Calculated properties

β-silicon nitride, complex of a boron atom occupying a silicon lattice site and a carbon atom occupying a silicon lattice site, charge +1, spin 1, about Cs symmetry, nucleus: N with 1 B at 1.57 Å and 2 Si at 1.73 Å, 2.45 Å from the atom with the most spin, mean of 2 alike / r²SCAN on HSE06 geometries (remark: in a test radical the isotropic part was over 25% off the all-electron value) / isotropic ¹⁴N hfcc 6.88 MHz / b(¹⁴N) in A∥ = a + 2b 3.06 MHz
h-boron nitride (space group P6₃/mmc, no. 194), carbon atom occupying a nitrogen lattice site, at the measured lattice, charge 0, spin 1/2, about D3h symmetry, nucleus: N with 3 B at 1.45 Å, 3.61 Å from the atom with the most spin, mean of 6 alike / r²SCAN on HSE06 geometries (remark: in a test radical the isotropic part was over 25% off the all-electron value) / isotropic ¹⁴N hfcc 0.58 MHz / b(¹⁴N) in A∥ = a + 2b 0.40 MHz
wurtzite gallium nitride, complex of an aluminum atom occupying a gallium lattice site and a nitrogen interstitial, charge +1, spin 1, about Cs symmetry, nucleus: N with 1 N at 1.26 Å, 1 Al at 1.90 Å and 1 Ga at 1.98 Å, part of the defect, 1.26 Å from the atom with the most spin / hybrid DFT (HSE06) / isotropic ¹⁴N hfcc 10.3 MHz / b(¹⁴N) in A∥ = a + 2b 12.3 MHz / ¹⁴N quadrupole coupling constant e²qQ/h -0.97 MHz / asymmetry parameter of the electric-field-gradient (EFG) tensor 0.67 / Voronoi atomic spin population ρ 0.811 electrons / PAW-sphere s spin population of the atom 0.017 electrons
Si2N2O (space group Cmc21), vacancy of Si, charge -3, spin 1/2, about C1 symmetry, nucleus: N with 3 Si at 1.69 to 1.75 Å, 2.79 Å from the atom with the most spin / r²SCAN on HSE06 geometries (remark: in a test radical the isotropic part was over 25% off the all-electron value) / isotropic ¹⁴N hfcc 3.07 MHz / b(¹⁴N) in A∥ = a + 2b 1.71 MHz
wurtzite aluminum nitride, aluminum–nitrogen divacancy, charge +1, spin 1/2, about C1 symmetry, nucleus: N with 4 Al at 1.88 to 1.90 Å, 2.91 Å from the atom with the most spin, the higher in isotropic coupling's size of 2 such / r²SCAN on HSE06 geometries (remark: in a test radical the isotropic part was over 25% off the all-electron value) / isotropic ¹⁴N hfcc 4.25 MHz / b(¹⁴N) in A∥ = a + 2b 2.00 MHz
β-Ga2O3 (space group C2/m), N on O's site next to N on O's site, charge +1, spin 1/2, on the O site with 3 Ga at a mean 1.87 Å and the O site with 3 Ga at a mean 1.87 Å, about C2h symmetry, nucleus: N with 1 N at 1.37 Å and 3 Ga at 1.97 to 2.30 Å, part of the defect and with the most spin, mean of 2 alike / hybrid DFT (HSE06) (remark: this charge is never the stable one) / isotropic ¹⁴N hfcc 16.2 MHz / b(¹⁴N) in A∥ = a + 2b 20.2 MHz / ¹⁴N quadrupole coupling constant e²qQ/h -3.80 MHz / asymmetry parameter of the electric-field-gradient (EFG) tensor 0.69 / Voronoi atomic spin population ρ 0.384 electrons / PAW-sphere s spin population of the atom 0.010 electrons
alpha-quartz silica (space group P3₂21, no. 154), complex of a nitrogen atom occupying an oxygen lattice site and interstitial fluorine, charge -1, spin 1/2, about C1 symmetry, nucleus: N with 2 Si at 1.69 to 1.73 Å, part of the defect and with the most spin / DD-PBE0 on HSE06 geometries / isotropic ¹⁴N hfcc 32.4 MHz / b(¹⁴N) in A∥ = a + 2b 40.9 MHz / ¹⁴N quadrupole coupling constant e²qQ/h 5.22 MHz / Voronoi atomic spin population ρ 0.872 electrons
4H-silicon carbide, complex of interstitial nitrogen and interstitial oxygen, 4H polytype, charge 0, spin 1/2, about Cs symmetry, nucleus: N with 1 C at 1.35 Å and 2 Si at 1.72 to 1.83 Å, part of the defect and with the most spin / DD-PBE0 on HSE06 geometries (remark: this charge is never the stable one) / isotropic ¹⁴N hfcc 10.8 MHz / b(¹⁴N) in A∥ = a + 2b 18.5 MHz / ¹⁴N quadrupole coupling constant e²qQ/h -1.07 MHz / Voronoi atomic spin population ρ 0.344 electrons
monoclinic ZrO2 (space group P21/c), N on O's site, charge +2, spin 1/2, on the O site with 3 Zr at a mean 2.09 Å, about C1 symmetry, nucleus: N with 1 O at 1.38 Å and 2 Zr at 2.15 to 2.26 Å, part of the defect and with the most spin / DD-PBE0 on HSE06 geometries / isotropic ¹⁴N hfcc 30.2 MHz / b(¹⁴N) in A∥ = a + 2b 39.3 MHz / ¹⁴N quadrupole coupling constant e²qQ/h -6.80 MHz / Voronoi atomic spin population ρ 0.765 electrons
IGZO (space group P2/m, no. 10), nitrogen atom occupying an oxygen lattice site, Ga and Zn ordered in rows, charge +1, spin 1, on the O site with 2 Ga and 2 Zn at a mean 1.99 Å, about Cs symmetry, nucleus: N with 1 Ga at 1.95 Å and 2 Zn at 2.04 to 2.05 Å, part of the defect and with the most spin / r²SCAN on HSE06 geometries (remark: this charge is never the stable one; in a test radical the isotropic part was over 25% off the all-electron value) / isotropic ¹⁴N hfcc 40.4 MHz / b(¹⁴N) in A∥ = a + 2b -16.9 MHz